- RhTeCl (No. 194): r2SCAN, of the electrons alone, at long wavelengths refractive index n 3.002, optical anisotropy Δn 1.163
- Mg<sub>3</sub>O(CN<sub>2</sub>)<sub>2</sub> (No. 164): r2SCAN, of the electrons alone, at long wavelengths refractive index n 1.784, optical anisotropy Δn 0.383
- PNH2Br3 (P-1): r2SCAN, of the electrons alone refractive index n 2.009, optical anisotropy Δn 0.266
- VO<sub>2</sub>F (No. 63): r2SCAN, of the electrons alone, at long wavelengths refractive index n 2.227, optical anisotropy Δn 0.860
- Lu<sub>2</sub>Ti<sub>2</sub>O<sub>5</sub>Se<sub>2</sub> (No. 139): r2SCAN, of the electrons alone, at long wavelengths refractive index n 2.644, optical anisotropy Δn 0.111
- Lu2Zr3O9 (P1): r2SCAN, of the electrons alone, at long wavelengths refractive index n 2.131, optical anisotropy Δn 0.054
- SrTa<sub>2</sub>O<sub>6</sub> (No. 193): r2SCAN, of the electrons alone refractive index n 1.934, optical anisotropy Δn 0.292
- Rb3YCl6 (R-3c): HSE06, of the electrons alone, at long wavelengths refractive index n 1.506, optical anisotropy Δn 0.034
- Ra<sub>2</sub>LaBiO<sub>6</sub> (No. 148): r2SCAN, of the electrons alone, at long wavelengths refractive index n 2.124, optical anisotropy Δn 0.013
- Li4BN2(N3) (P4/mmm): r2SCAN, of the electrons alone refractive index n 1.697, optical anisotropy Δn 0.456
- HfZr<sub>2</sub>O<sub>6</sub> (No. 137): r2SCAN, of the electrons alone, at long wavelengths refractive index n 2.228, optical anisotropy Δn 0.125
- CsGeI<sub>3</sub> (No. 160): r2SCAN, of the electrons alone, at long wavelengths refractive index n 2.611, optical anisotropy Δn 0.021
- tetragonal ZrO<sub>2</sub>: r2SCAN, of the electrons alone, at long wavelengths refractive index n 2.253, optical anisotropy Δn 0.132 [observed: ZrO2 (phase not stated): size of the birefringence 0.07; ZrO2 (tetragonal, P42/nmc): refractive index 2.05 (film, visible region, approximate)]
- scheelite-type HfSiO<sub>4</sub>: r2SCAN, of the electrons alone refractive index n 2.005, optical anisotropy Δn 0.013
- RbNa<sub>2</sub>As (No. 225): r2SCAN, of the electrons alone refractive index n 2.583, optical anisotropy Δn 0.000
- FeVO<sub>3</sub> (No. 148): PBEsol+U, of the electrons alone, at long wavelengths refractive index n 3.484, optical anisotropy Δn 0.278
- elpasolite Cs<sub>2</sub>NaCeF<sub>6</sub>: PBE+U, of the electrons alone refractive index n 1.502, optical anisotropy Δn 0.000
- Li2ZnSiS4 (I-4): r2SCAN, of the electrons alone refractive index n 2.089, optical anisotropy Δn 0.055